crystal; space group; functional; result
Sn2InNi8; Immm; r2SCAN; "electron occupation of the 5s subshell per tin atom 1.5; barycentre of the filled part of the Sn 5s band referenced to the Fermi energy -8.26 eV; electron occupation of the 5p subshell per tin atom 2.9; barycentre of the filled part of the Sn 5p band referenced to the Fermi energy -3.96 eV"
Ir4Ta3Ti; P4/mmm; r2SCAN; "electron occupation of the 3d subshell per titanium atom 2.8; barycentre of the filled part of the Ti 3d band referenced to the Fermi energy -3.08 eV; electron occupation of the 5d subshell per tantalum atom 3.9; barycentre of the filled part of the Ta 5d band referenced to the Fermi energy -2.94 eV; electron occupation of the 5d subshell per iridium atom 7.9; barycentre of the filled part of the Ir 5d band referenced to the Fermi energy -3.54 eV"
EuCu4Al8; I4/mmm; r2SCAN; "electron occupation of the 5d subshell per europium atom 2.5; barycentre of the filled part of the Eu 5d band referenced to the Fermi energy -3.13 eV; electron occupation of the 4f subshell per europium atom 6.8; barycentre of the filled part of the Eu 4f band referenced to the Fermi energy -0.55 eV; electron occupation of the 3d subshell per copper atom 9.7; barycentre of the filled part of the Cu 3d band referenced to the Fermi energy -4.20 eV"
In2Pd6Te; P-62m; r2SCAN; "electron occupation of the 4d subshell per palladium atom 9.4; barycentre of the filled part of the Pd 4d band referenced to the Fermi energy -2.79 eV; electron occupation of the 5s subshell per indium atom 1.1; barycentre of the filled part of the In 5s band referenced to the Fermi energy -6.08 eV; electron occupation of the 5p subshell per indium atom 2.0; barycentre of the filled part of the In 5p band referenced to the Fermi energy -3.33 eV"
NiRb2IO6; C2/m; r2SCAN; "electron occupation of the 2p subshell per oxygen atom 5.0; mean energy of the filled oxygen 2p states measured from the valence band edge -2.82 eV"
Zr3Ru2; P4/mmm; r2SCAN; "electron occupation of the 4d subshell per zirconium atom 3.0; barycentre of the filled part of the Zr 4d band referenced to the Fermi energy -2.27 eV; electron occupation of the 4d subshell per ruthenium atom 7.4; barycentre of the filled part of the Ru 4d band referenced to the Fermi energy -2.71 eV"
TlPbUCl6; P-31c; r2SCAN+U; "electron occupation of the 6s subshell per thallium atom 2.0; mean energy of the filled thallium 6s states measured from the valence band edge -5.22 eV; electron occupation of the 6p subshell per thallium atom 0.6; electron occupation of the 6s subshell per lead atom 2.0; mean energy of the filled lead 6s states measured from the valence band edge -8.14 eV; electron occupation of the 6p subshell per lead atom 1.2"
ZrAgTlCl6; P-31c; r2SCAN+rVV10; "electron occupation of the 6s subshell per thallium atom 2.0; mean energy of the filled thallium 6s states measured from the valence band edge -3.35 eV; electron occupation of the 6p subshell per thallium atom 0.7; electron occupation of the 4d subshell per silver atom 9.9; mean energy of the filled silver 4d states measured from the valence band edge -1.55 eV; electron occupation of the 4d subshell per zirconium atom 2.4"
Cu4CoGe2S7; C2; r2SCAN; "electron occupation of the 4p subshell per germanium atom 2.2; electron occupation of the 3p subshell per sulfur atom 4.7; mean energy of the filled sulfur 3p states measured from the valence band edge -4.45 eV"
Ba4GaCN5; P2_1/c; r2SCAN; "electron occupation of the 2p subshell per carbon atom 1.9; mean energy of the filled carbon 2p states measured from the valence band edge -6.29 eV; electron occupation of the 2p subshell per nitrogen atom 4.3; mean energy of the filled nitrogen 2p states measured from the valence band edge -2.31 eV"
Pd2Pt9Ag; P4/mmm; r2SCAN; "electron occupation of the 4d subshell per palladium atom 9.2; barycentre of the filled part of the Pd 4d band referenced to the Fermi energy -2.82 eV; electron occupation of the 5d subshell per platinum atom 8.9; barycentre of the filled part of the Pt 5d band referenced to the Fermi energy -3.19 eV; electron occupation of the 4d subshell per silver atom 9.8; barycentre of the filled part of the Ag 4d band referenced to the Fermi energy -4.39 eV"
BiZnTi6; P-6m2; r2SCAN; "electron occupation of the 6p subshell per bismuth atom 3.8; barycentre of the filled part of the Bi 6p band referenced to the Fermi energy -4.19 eV"
SnY3K3S8; R-3m; r2SCAN+rVV10; "electron occupation of the 3p subshell per sulfur atom 4.9; mean energy of the filled sulfur 3p states measured from the valence band edge -1.45 eV"
ordered V2Ga0.5Al0.5; Cmmm; r2SCAN; "electron occupation of the 3d subshell per vanadium atom 4.0; barycentre of the filled part of the V 3d band referenced to the Fermi energy -1.44 eV; electron occupation of the 4s subshell per gallium atom 1.2; barycentre of the filled part of the Ga 4s band referenced to the Fermi energy -6.99 eV; electron occupation of the 4p subshell per gallium atom 2.6; barycentre of the filled part of the Ga 4p band referenced to the Fermi energy -2.97 eV"
Ga2PdLa6; P-62m; r2SCAN; "electron occupation of the 4s subshell per gallium atom 1.2; barycentre of the filled part of the Ga 4s band referenced to the Fermi energy -5.76 eV; electron occupation of the 4p subshell per gallium atom 2.1; barycentre of the filled part of the Ga 4p band referenced to the Fermi energy -1.20 eV"
TcCl2F2; Immm; r2SCAN+rVV10; "electron occupation of the 4d subshell per technetium atom 5.0; mean energy of the filled technetium 4d states measured from the valence band edge -3.64 eV; electron occupation of the 3p subshell per chlorine atom 5.1; mean energy of the filled chlorine 3p states measured from the valence band edge -3.63 eV; electron occupation of the 2p subshell per fluorine atom 5.5; mean energy of the filled fluorine 2p states measured from the valence band edge -3.70 eV"